First-principles data

Formula & System & Functional & Remark & Result \\
\hline
perovskite cell of 8 CaTiO3 units with co-substitution of 1 Ti by Ta and 1 O by N & lowest-energy config. found, stress = 0, SG P1, pseudocubic a ≤ b ≤ c & PBEsol & not checked against measurements; functionals disagree on how polar it is; includes local shifts around the defects & average polar displacement of Ti along a 0.030 Å; average b-axis polar displacement of titanium atoms 0.018 Å; mean polar displacement Δ_Ti along c 0.061 Å \\
the gas-phase dissociative electron attachment e⁻ + GaMe(iBu) → GaMe + iBu⁻ & - & ωB97M-V//ωB97X-D3(BJ) & not checked against measurements & reaction threshold energy from thermochemistry at 0 K 1.17 eV \\
Al0.75Sc0.25N in the flat-layer P6_3/mmc-type hexagonal structure (planarity imposed), 8.33% of cation sites occupied by B & lattice-matched in plane to wurtzite (0001), biaxially strained by -1%, one SQS supercell (Al32Sc12B4N48) & LDA & not checked against measurements & lattice parameter a 3.154 Å; unit-cell dimension along the c axis 4.530 Å \\
Cl interstitial defect in a low-density amorphous InGaZnO4 network (4.75 g cm⁻³) & position occupied in the -1 charge state by chloride, with bond distances of 2.47 Å (In–Cl) and 2.80 Å (Zn–Cl), εF at the CBM, Cl chemical potential taken from ½Cl2 & HISS & a learned potential made the glass; not checked against measurements; one site in one model & energy required to form the defect in charge state -1 -2.35 eV \\
the asymmetric 78.6° tilt grain boundary about [110], (0 0 1)/(-7 7 2) in bcc Mo & - & r2SCAN + Landauer transport & this method missed its lab check & specific resistance (resistance × area) 0.937 fΩ m²; mean electron reflectance with the (0 0 1) grain as the incident side 54.0 %; mean electron reflectance with the (-7 7 2) grain as the incident side 52.2 %; Landauer G/A 0.5668 ×10¹⁵ S/m² \\
Ag substituting for Al at the (101)[010] symmetric tilt grain boundary in θ-CuAl2 & 1.08 solute atoms per nm² & LAK + Landauer transport & the same calculation in r2SCAN missed its lab check on pure metals' clean boundaries; a lower structure of the clean boundary exists; may not be converged & segregation-induced change in GB specific resistance -0.017 fΩ m²; specific resistance (resistance × area) 0.660 fΩ m²; average electron reflection coefficient 38.7 %; Landauer G/A 0.5863 ×10¹⁵ S/m² \\
cassiterite (SnO2) & Al replacing Sn (AlSn), most stable configuration of each charge state & DD-r2SCAN & the supercell may bias an open shell's anisotropy; not checked against measurements & rate of change of the formation energy with equibiaxial tensile strain in (001), charge +1, Fermi level at the top of the valence band 61 meV/%; strain sensitivity of the defect formation energy under [100] uniaxial tensile stress, signed minimum over orientations (q = +1, Fermi level at VBM) 9 meV/%; max ∂E_form/∂ε for [100] uniaxial stress, tension positive, maximum taken over orientations, charge state q = +1, εF = VBM 15 meV/% \\
Er-substituted polar orthorhombic ZrO2 with Er on 6.25% of cation sites and 1.56% of the O sites vacant to compensate it & film orientation (111), -2% biaxial strain, Zr30Er2O63 simulation cell, one quasi-random structure & r2SCAN+rVV10 & - & Er effective coordination number 6.4; average length of bonds to Er 2.236 Å; Zr effective coordination number 6.7; average length of bonds to Zr 2.130 Å; O effective coordination number 3.4; average length of bonds to O 2.134 Å \\
Ar–Ti pair (neutral atoms, isolated) & lowest electronic state found, head-on collision, vs. center-of-mass energy & scalar-relativistic r2SCAN & not checked against measurements; r2SCAN's free Ti atom has a configuration that isn't the lowest in CCSD(T) & closest-approach distance at 1 eV 2.148 Å; closest-approach distance at 3 eV 1.885 Å; closest-approach distance at 10 eV 1.573 Å; closest-approach distance at 30 eV 1.276 Å; closest-approach distance at 100 eV 0.950 Å; closest-approach distance at 300 eV 0.715 Å \\
amorphous form of AlOF & reaction AlBr2* + F* → Al vacancy + AlFBr2(g) at a top Al atom (originally bonded to 4 F and 2 O), with surface reconstruction, 1.39 nm² surface cell & HSE06-D3(BJ)//r2SCAN+rVV10 & not checked against measurements; a state may be metastable; one site of one small amorphous model & etch product desorption energy 5.21 eV \\
vitreous HfAl2O5 & reaction Al-O + NH3 → Al-NH2 + H-O of one molecule with one Al-O bond, for one representative 1.82 Å Al–O bond, attacked Al coordinated by 5 O, leaving O by 3 Al, at 98° and 132° to the breaking bond & r2SCAN+rVV10 & this method missed its lab check on reaction energies; a learned potential made the glass; other bonds change too; the search is unsure in glasses with a metal; the attacked bond doesn't fully break & product-state energy with the free molecule plus empty glass as the zero of energy (negative = more stable) 1.50 eV \\
Si(001)-2×1 with all other surface sites capped by H & band of the rock of SiH2 bonded to two Si (one mode per cell) at the reacting site before the step Cl* + H* → HCl(g) (with one atom from each of two neighbouring top atoms that aren't dimerised (SiH-Cl and SiH-H); each site atom also has an outer H), computational cell 2.4 nm² in area & PBEsol & not checked against measurements; less sure, as it couples to atoms that were held; rough, from few k-points & infrared band strength per cell, summed over the two in-plane axes 15 km/mol \\